First-principles data

Within r²SCAN, Ba2Sr2In2N [I41/amd] is found to have a net magnetic moment μ of 0.09 μB/atom.
Co4MnS8 [#12] was studied in r²SCAN, where its net magnetic moment μ equals 0.25 μB/atom.
MnCoZn2 [#139] was studied in r²SCAN, where its net magnetic moment μ equals 0.00 μB/atom.
Within r²SCAN, La8CoNiRh2 [#65] is found to have a net magnetic moment μ of 0.00 μB/atom.
Within r²SCAN, Cs2PbPdF6 [#225] is found to have a net magnetic moment μ of 0.00 μB/atom.
Rb2BaFeO4 [#82] was studied in r2SCAN+U, where its net magnetic moment μ equals 0.00 μB/atom.
TlZnVF6 [#74] was studied in r2SCAN+U, where its net magnetic moment μ equals 0.00 μB/atom.
Li2IrCl6 [#148] was studied in r2SCAN+rVV10, where its net magnetic moment μ equals 0.11 μB/atom.
Within r²SCAN, YFeNiP2 [I-4m2] is found to have a net magnetic moment μ of 0.37 μB/atom.
Within r²SCAN, V3Cr2B6 [#65] is found to have a net magnetic moment μ of 0.00 μB/atom.
Within r²SCAN, SrMn5As3 [#63] is found to have a net magnetic moment μ of 0.00 μB/atom.
Within r2SCAN+U+rVV10, NiF4 [C2/m] is found to have a net magnetic moment μ of 0.40 μB/atom.
CeNpS4 [#123] was studied in r²SCAN, where its net magnetic moment μ equals 0.00 μB/atom.
Within r²SCAN, Ti4Mn3Al [#123] is found to have a net magnetic moment μ of 0.20 μB/atom.
K3Ce2YSe6 [#12] was studied in r2SCAN+rVV10, where its net magnetic moment μ equals 0.00 μB/atom.
Y2FeNpO8 [Cmmm] was studied in r2SCAN+U, where its net magnetic moment μ equals 0.00 μB/atom.